CoRu [P2₁/m], on the lattice of CoFe by DFT-r2SCAN (remark: doubtful) → mean Fermi speed 2.874 10⁵ m/s